Calculated properties

According to r2SCAN meta-GGA, ordered Ge0.375Si0.625 [P-4m2, #115] has a unit-cell edge length a of 3.906 Å and a cell length c of 11.02 Å.

At the r2SCAN meta-GGA level, BiRhS2 [R-3m, #166] shows a unit-cell edge length a of 3.537 Å and a cell length c of 24.15 Å.

According to r2SCAN meta-GGA, substitutional Cr on the vanadium site in VMg3O4 [Pm-3m, #221] (1 of 4 replaced) has a unit-cell edge length a of 4.238 Å, a ⟨d_NN⟩ (dopant site, 6-fold coordination) of 2.127 Å and a relative change in mean atomic volume of 0.422 %.

At the r2SCAN meta-GGA level, substitutional Ga on the In site in ordered V2In0.5Al0.5C [P-6m2, #187] (1 of 4 replaced) shows a unit-cell edge length a of 2.936 Å, a cell length c of 13.25 Å, a ⟨d_NN⟩ (dopant site, 12-fold coordination) of 2.889 Å and a relative change in mean atomic volume of -1.419 %.

At the r2SCAN meta-GGA level, N substituting for O (4-fold site) in SrNi2As2O8 [R-3] (1 in 32) shows a unit-cell edge length a of 4.931 Å, a cell length c of 22.39 Å, a ⟨d_NN⟩ at the dopant site of 1.757 Å and a relative change in mean atomic volume of 0.427 %.

According to r2SCAN meta-GGA, substitutional Ni on the As site (site 1 of 2) in Sc4As3Te [P6_3/mmc, #194] (1 of 18 replaced) has a unit-cell edge length a of 3.931 Å, a cell length c of 25.78 Å, a ⟨d_NN⟩ (dopant site, 6-fold coordination) of 2.718 Å and a relative change in mean atomic volume of -0.439 %.

According to r2SCAN meta-GGA, Al substituting for Ga (site 2 of 2) in VGa3 [I4/mmm] (1 in 27) has a unit-cell edge length a of 3.699 Å, a cell length c of 8.405 Å, a ⟨d_NN⟩ (dopant site, 12-fold coordination) of 2.731 Å and a relative change in mean atomic volume of -0.029 %.

At the r2SCAN meta-GGA level, WVO4 [Pbcn] (remark: not the ground state) shows a unit-cell edge length a of 4.495 Å, a unit-cell parameter b of 11.59 Å, a cell length c of 4.850 Å, a D_calc of 7.852 g/cc, an avg. NN distance r_NN of 1.930 Å and a closest atom–atom distance of 1.881 Å.